DFT results

Q: What does r2SCAN+U give for Sr2CoNpO6 (space group P21/c)?
A: The net magnetic moment μ is 0.40 μB per atom.

Task: estimate the DFT-r2SCAN result for Hf2MoFe3 (space group R-3m).
Answer: bare plasma frequency ωpl 2.93 eV, r.m.s. Fermi speed 2.74 ×10⁵ m/s, product of resistivity and mean free path 16.9 ×10⁻¹⁶ Ω m², ωp,min 2.37 eV, plasma frequency along the direction where it is highest 3.18 eV and resistivity–mean free path product along the best axis 15.1 ×10⁻¹⁶ Ω m²

Task: estimate the DFT-r2SCAN result for Ag2MgInS4 (space group I-4, no. 82).
Answer: bulk modulus B 59 GPa

Q: What does r2SCAN+rVV10 give for Hg(NO3)I (space group Pnma, no. 62)?
A: The Pugh ratio (K/G) is 3.13, the longitudinal wave speed cL is 2.03 km s⁻¹, the transverse sound velocity is 0.96 km s⁻¹, the mean sound speed is 1.08 km s⁻¹, the Debye temperature TD is 119 K and the minimum lattice thermal conductivity is 0.30 W m⁻¹ K⁻¹.